DFT results

We ran r²SCAN on tetragonal Ni5PdSbTe2 (I4mm) and found that its C11 is 168 GPa, its C12 is 60.1 GPa, its C13 is 95.8 GPa, its C33 is 152 GPa, its C44 is 37.0 GPa and its C66 is 25.2 GPa.